DFT results

Task: estimate the r²SCAN+rVV10//rev-vdW-DF2 result for SiI2(CH3)2 adsorbed on Mo(110) (remark: the same calculation in rev-vdW-DF2 missed its lab check; some starts fell apart, so it may be short-lived).
Answer: adsorption energy (negative if bound) -1.61 eV and formation energy (against CH4(g), SiH4(g), HI(g) and H2(g)) -2.80 eV

Q: What does PBEsol ΔSCF on r²SCAN+rVV10 geometries give for an N atom (in H8NSi3; bonded to 3 Si) of reacted trisilylamine (split into H8NSi3 (on Si) and H (on Si)) on clean Si(100)-p(2×2) with buckled dimers (at a coverage of 0.85/nm²) (remark: not checked against measurements; other products may be lower)?
A: The core-level N 1s binding-energy shift (relative to N bonded to 3 Si in gaseous SiH3(NSi2H6)) is -0.66 eV.

Q: What does r²SCAN give for a Zn atom (bonded to 4 O at 1.92 to 2.11 Å) in amorphous In-Zn-O with In:Zn = 1:5 (melt-quench model no. 1, without defects) (remark: such values missed their lab check; a learned potential made the glass)?
A: The quadrupole coupling C_Q of ⁶⁷Zn is 29.8 MHz and the field-gradient asymmetry η is 0.32.

Task: estimate the LAK + defect scattering theory result for a Si vacancy defect in ZrSi (zirconium monosilicide) in Cmcm, #63 (remark: not checked against measurements; may not be converged with the cell's size).
Answer: residual resistivity in the dilute limit (averaged over directions) 36.6 μΩ cm per at.%

Q: What does PBE0-D3(BJ) give for the gas-phase reaction Cu(nacnac)(NCMe) → Cu(nacnac) + MeCN (NCMe: acetonitrile, nacnac: N,N'-dimethyl-2,4-pentanediiminato)?
A: The Cu-N distance to the leaving ligand in the reactant is 1.831 Å, the total Wiberg-Mayer bond order to the leaving ligand is 0.39, the relaxed force constant of the bond that breaks is 172 N/m, the Bader charge on the leaving ligand in the reactant is -0.06 e and the electronic dissociation energy to unrelaxed fragments is 120 kJ/mol.

Task: estimate the RPBE//rev-vdW-DF2 result for the reaction Ru(Me-amd)(CO)* → Ru(CO)* + Me-amd* on Ru(0001) (Me-amd: N,N'-dimethylacetamidinate) (remark: this method puts whole depositions too far uphill).
Answer: reaction energy (each species adsorbed separately) 0.23 eV

Q: What does PBEsol give for adsorbed atomic O on the (111) surface of Cu in Fm-3m (unreconstructed, with the A step (close-packed, with a square microfacet), on the vicinal (557) surface with terraces 12.4 Å wide, one O per 7.6 Å of step, with O at the step, bonded to 2 Cu of the step's edge and 2 Cu of the step's foot) (remark: converged only to about 0.04 eV)?
A: The change in the work function from the clean surface's is 0.10 eV.

Task: estimate the r²SCAN result for an O atom (bonded to 1 In and 2 Ga; 3.78 Å from the defect) at an O vacancy holding one H (charge +1; as H on metal; the missing O was bonded to 1 In and 3 Ga; nearest metals Ga at 2.1 Å, Ga at 2.1 Å, In at 2.2 Å, Ga at 2.4 Å and Ga at 3.2 Å) in amorphous In-Ga-O with In:Ga = 1:2 (remark: such values missed their lab check; a learned potential made the glass).
Answer: quadrupole coupling C_Q of ¹⁷O 3.12 MHz and field-gradient asymmetry η 0.38

Task: estimate the PBE0-D3(BJ)//ωB97X-D3(BJ) result for the gas-phase dissociative electron attachment e⁻ + Zr(CH2tBu)Cl3 → Zr(CH2tBu)Cl2 + Cl⁻ (remark: not checked against measurements).
Answer: thermochemical threshold energy at 0 K 1.56 eV

Task: estimate the HSE06 ΔSCF on r²SCAN geometries result for a Zn atom (neighbours O at 1.96, 2.00, 2.07, 2.14 and 2.15 Å; nearest metal In at 2.96 Å; 2.23 Å from the defect) at an O vacancy (charge +2; the missing O was bonded to 2 In, 1 Ga and 1 Zn; nearest metals Zn at 2.2 Å, Ga at 2.4 Å, In at 2.4 Å, In at 2.6 Å and Zn at 3.5 Å) in a-In–Ga–Zn–O with cation ratio In:Ga:Zn = 2:1:1 (remark: not checked against measurements; a learned potential made the glass; without the cell's charged background, about 0.2 eV higher per unit of positive charge).
Answer: core-level Zn 2p binding-energy shift (relative to its element's mean in the defect-free film) 0.26 eV

Task: estimate the HSE06 on r²SCAN geometries (VASP) result for C on Ge's site at the I3 (T2) stacking fault on (0001) in Ge (germanium) in P6_3/mmc, #194 (charge state 0) (remark: not checked against measurements).
Answer: segregation energy (on the site nearest the fault plane, negative if bound) 0.004 eV and segregation energy (on the lowest site near the fault, negative if bound) -0.036 eV

Q: What does HSE06 ΔSCF give for an Al atom (bonded to 5 O at 1.76 to 2.09 Å; 0.3 Å into the amorphous In3GaZn2O8 from the interface) in a stack of a-Al2O3/a-In3GaZn2O8 stack (remark: atoms' shifts narrowly missed their lab check; one small model of the interface; the frozen core made Al's shifts 12% off in test molecules; includes this model's interface dipole)?
A: The core-level Al 2p binding-energy shift (relative to the mean line inside the amorphous Al2O3) is -0.38 eV.

Task: estimate the r²SCAN + Boltzmann transport with a constant mean free path result for CrB-type yttrium monosilicide in Cmcm, #63 (after r2SCAN structural relaxation, unit cell with c < a < b) (remark: this method missed its lab check; so anisotropic that a polycrystal's value can lie far from the mean).
Answer: ordinary weak-field Hall coefficient at 295 K (negative if electron-like) (field along a) 0.291 ×10⁻¹⁰ m³/C, ordinary weak-field Hall coefficient at 295 K (negative if electron-like) (field along b) 2.45 ×10⁻¹⁰ m³/C, ordinary weak-field Hall coefficient at 295 K (negative if electron-like) (field along c) 0.921 ×10⁻¹⁰ m³/C and ordinary weak-field Hall coefficient at 295 K (negative if electron-like) (averaged over directions) 1.22 ×10⁻¹⁰ m³/C

Q: What does RPBE give for the twin boundary on (31-41) in hcp Os (remark: the same calculation in r2SCAN missed its lab check)?
A: The grain boundary energy is 2.303 J/m².

Task: estimate the ωB97M-V//r²SCAN+rVV10 result for SiCl4 on a suspended single layer of WSe2 (molecular adsorption, coverage 0.66 nm⁻²) (remark: not checked against measurements).
Answer: adsorption energy (negative if bound) -0.48 eV

Task: estimate the r²SCAN+rVV10//rev-vdW-DF2 result for Hf(N(CH3)2)(NH3)(ads) on HfN(100) terminated by a mixed Hf/N layer (remark: the same calculation in rev-vdW-DF2 missed its lab check; the program warned about an electronic state).
Answer: formation energy (against Hf(s), CH4(g), NH3(g) and H2(g)) 0.80 eV